Within DD-PBE0 on HSE06 geometries, interstitial Ni in monoclinic HfO2 [P21/c] (charge -1, spin 1/2, about C1 symmetry, nucleus: Ni with 3 O at 1.94 to 2.14 Å and 5 Hf at 2.56 to 2.71 Å, part of the defect and with the most spin) (remark: transition-metal guests' couplings missed their lab check; this charge is never the stable one; much of the isotropic part may be the PAW potential's error; the orbital term is left out, and may be large) is found to have an isotropic ⁶¹Ni hyperfine interaction of -119 MHz.